DFT results

When SnHfPd<sub>2</sub> (No. 59) is calculated with r²SCAN, the DOS(E<sub>F</sub>) is 0.31 per eV per atom.
We ran r²SCAN+rVV10 shifted to the HSE06 gap on Tl3YBi2S6 (C2/m) and found that its real part of the refractive index for E ∥ b at 589 nm is 3.78, its refractive index (589 nm, 54° from c) is 3.78 and its RI at 589 nm (vibration direction 36° from a) is 3.81.
When CrSb<sub>3</sub>P<sub>6</sub>O<sub>24</sub> (No. 146) is calculated with r²SCAN+U, the theoretical hydrostatic deformation potential of the lowest direct gap (dE/d ln V) is -4.88 eV, the volume dependence of the magnetic moment, ∂ln m/∂ln V is 0.00 and the inverse volume compressibility is 72.4 GPa.
We ran r²SCAN on K₂TiO₃ (Cmcm) and found that its electron effective mass is 2.20 m_0.
When BiLa<sub>3</sub>Se<sub>2</sub> (No. 164) is calculated with r²SCAN+rVV10, the shear modulus of elasticity is 35.0 GPa, the E is 89.4 GPa, the Poisson's ratio σ is 0.28, the density ρ is 7.06 g/cc, the inverse volume compressibility is 66.9 GPa and the A^U is 2.3.
We ran r²SCAN on Rh<sub>2</sub>YSi<sub>4</sub> (No. 62) and found that its average net Bader charge per Y atom is 1.64 e, its average net Bader charge per Rh atom is -1.39 e and its average net Bader charge per Si atom is 0.29 e.
When PuNiAcO<sub>6</sub> (No. 149) is calculated with r²SCAN+U, the energy above the ground-state hull is 10 meV/atom, the density ρ is 7.78 g/cc and the formation energy per atom including spin-orbit coupling is -2.694 eV atom⁻¹.
When NiAs-type CrSb (No. 194) is calculated with r²SCAN, the reflectance (λ = 450 nm) is 48 %, the reflectance (λ = 550 nm) is 51 %, the reflectance (λ = 633 nm) is 48 % and the reflectance (λ = 650 nm) is 48 %.
When GaCuTiSi (No. 129) is calculated with r²SCAN, the cell volume per atom is 14 Å³/atom.
When OsZrP (No. 62) is calculated with r²SCAN, the nearest-neighbour Os–P distance is 2.41 Å and the nearest-neighbour Zr–P distance is 2.76 Å.
We ran r²SCAN on La3Cu3Zn (Cmcm) and found that its σ<sub>abs</sub>/V for a small spherical nanoparticle in water at λ = 400–700 nm is 24 μm²/μm³ and its σ<sub>abs</sub>/V for a small spherical nanoparticle in water at λ = 700–1350 nm is 3.8 μm²/μm³.
When BaSn2IF5 (Pmma) is calculated with r²SCAN, the cell volume per atom is 21 Å³/atom.
We ran r²SCAN on SnTa<sub>4</sub>C<sub>2</sub>As (No. 187) and found that its DOS(E<sub>F</sub>) is 0.38 per eV per atom.
When CaYPd₅Ge₂ (P4/mmm, tetragonal) is calculated with r²SCAN, the ρλ product along the least favorable axis is 15.8 ×10⁻¹⁶ Ω m².
We ran r²SCAN+rVV10 on GaAs (P42/mnm) and found that its density ρ is 5.06 g/cc. Experimentally, GaAs (cubic, F-43m) has a density of 5.32 g/cm³ (298 K).
When Au<sub>5</sub>Ca<sub>6</sub>Ge (No. 65) is calculated with r²SCAN, the theoretical band gap E<sub>g</sub> is 0.0 eV.
When NpTl<sub>2</sub>O<sub>2</sub>F<sub>4</sub> (No. 12) is calculated with r²SCAN+U, the average Bader volume of Tl is 27.8 Å³, the average Bader volume of Np is 14.3 Å³, the average Bader volume of O is 15.6 Å³ and the average Bader volume of F is 14.9 Å³.
When In<sub>5</sub>PdCo<sub>4</sub> (No. 123) is calculated with r²SCAN, the net magnetic moment μ is 0.0 Bohr magnetons per atom.
When K3Mg2H7 (I4/mmm) is calculated with r²SCAN, the average Bader volume of K is 20.6 Å³, the average Bader volume of Mg is 6.1 Å³ and the average Bader volume of H is 14.0 Å³.
When Ir<sub>2</sub>Mg<sub>3</sub>Sr<sub>4</sub> (No. 12) is calculated with r²SCAN, the lightness in the CIE L*a*b* color space is 74, the CIELAB a* is 3, the b* is 5 and the C* (CIELAB color) is 6.
When OsBa<sub>2</sub>O<sub>6</sub> (No. 225) is calculated with r²SCAN, the shear modulus of elasticity is 26.3 GPa, the E is 69.4 GPa, the Poisson's ratio σ is 0.32, the density ρ is 6.73 g/cc, the inverse volume compressibility is 64.0 GPa and the A^U is 0.07.
When Zn<sub>3</sub>Cu<sub>7</sub>Ca<sub>2</sub> (No. 10) is calculated with r²SCAN, the first-neighbor distance r(Cu–Cu) is 2.49 Å, the nearest-neighbour Cu–Zn distance is 2.51 Å and the nearest-neighbour Ca–Cu distance is 2.92 Å.
We ran r²SCAN on Al<sub>3</sub>AgLa<sub>4</sub> (No. 123) and found that its cell volume per atom is 28 Å³/atom.
When Zn<sub>2</sub>Ag (No. 8) is calculated with r²SCAN, the PDOS(E<sub>F</sub>) of silver 4d orbitals per eV per atom of Ag is 0.035 and the PDOS(E<sub>F</sub>) of zinc 3d orbitals per eV per atom of Zn is 0.005.